Computed values

With r²SCAN+U+rVV10, we obtain for monoclinic Ti2O3 [C2/c, No. 15] a ρ of 4.49 g/cm³ and an energy above the convex hull of competing phases of 5 meV atom⁻¹. Experiment gives Ti2O3 (R-3c) a density of 4.53 g/cm³ (298 K).

Calculations on cubic AgZn4S4Cl [P213, No. 198] with r²SCAN+rVV10 yield a volume per atom of 19.9 A^3/atom.

With the study of doping limits (r²SCAN+rVV10, against HSE06's band edges), we obtain for NbS2Cl2 [C2/m] a p-type Fermi-level pinning energy above the valence-band maximum of -1.04 eV and an n-type dopability limit below the conduction-band minimum (CBM) of 0.15 eV.

With DFT-r2SCAN, we obtain for tetragonal Bi2CdO4 [I4/mmm, No. 139] a calculated band gap of 0.47 eV.

With DFT-r2SCAN, we obtain for PdPtGe2 [P21/m] a shear modulus μ of 60 GPa and a Young's modulus of 158 GPa.

With HSE06 with spin-orbit coupling, we obtain for RbNaCu2Te2 [P-3m1] a difference between the direct and fundamental band gaps (HSE06+SOC) of 0.00 eV and a HSE06 band gap reduction due to spin-orbit coupling of 0.19 eV.

Calculations on tetragonal NaLiO [P4/nmm, No. 129] (gap: HSE06, wavelength: 589, thickness: 500) with r²SCAN with independent particles and HSE06's gap yield a spread in the absorption edge across light polarizations of 0.27 eV, an optical absorption coefficient α at 589 nm of 0.00 per μm, a theoretical maximum solar cell efficiency for a film 500 nm thick of 0.0 %, an ε∞ (IPA) of 2.60 and an Abbe's number of 38.4.

With r²SCAN+rVV10, we obtain for CuAu-ordered CuInSe2 a K0 of 65 GPa. In the lab, CuInSe2 (chalcopyrite, I-42d) shows a bulk modulus of 62 GPa.

With DFT-r2SCAN, we obtain for a tetragonal Mg3In4(001) slab [I4/mmm, No. 139] (slab: large) an E_ads(Cl) from r2SCAN of -0.86 eV.

Calculations on rhombohedral Ca3Pb3Bi6Te16 [R-3m, No. 166] with r²SCAN+rVV10 yield a shear modulus μ of 13 GPa and a Young's modulus of 36 GPa.

With DFT-r2SCAN, we obtain for tetragonal NiPtBe2 [P4/mmm, No. 123] a ρ of 11.22 g/cm³, an energy of cohesion of 5.09 eV/atom and a density of states at the Fermi energy of 0.291 per eV per atom.

With r²SCAN+rVV10, we obtain for tetragonal RbHf6Si6Sb4Te2 [I4/mmm, No. 139] a volume per atom of 21.2 A^3/atom.